DFT results

Task: estimate the r²SCAN with the RPA's correction result for a neutral C vacancy in HfMoC2 (R3m).
Answer: formation energy of a neutral C vacancy including the random phase approximation correction 2.25 eV